{"formula": "a free-standing (101) film of 6 cation layers cut from anatase (I41/amd) TiO2", "case": "2×1 cell, bare, doped with 1 Ge for Ti per 39 Å² cell, dopants in the outermost cation layer", "xc": "LDA on r²SCAN+rVV10 geometries", "remark": "not checked against measurements", "solution energy (taking up rutile GeO2 and giving off rutile TiO2) [eV per Ge]": 0.451, "doping-induced shift of the dopant-side vacuum level relative to the far-side vacuum level [eV]": 0.10}